DFT results

formula; space group; method; plasma frequency [eV]; rms Fermi velocity [×10⁵ m/s]; resistivity times mean free path [×10⁻¹⁶ Ω m²]; lowest plasma frequency [eV]; highest plasma frequency [eV]; resistivity times mean free path along best axis [×10⁻¹⁶ Ω m²]
Zr2Pd2Au; Cmcm; r2SCAN; 3.39; 3.86; 18.0; 3.34; 3.44; 16.2